With r²SCAN, we obtain for Sb2O5 (Fdd2) a lowest ω_opt(Γ) (< 0 if imaginary) of 84.16 cm-1, a one-third of the trace of the high-frequency dielectric tensor of 3.903 and a direction-averaged n(0) of 1.976. As measured, Sb2O5 (C2/c) has a refractive index of 2 (at 589 nm).
Calculations on ScNbO₄ (C2/c) with PET-OMat-S (machine-learned potential) yield a bulk modulus of 149 GPa.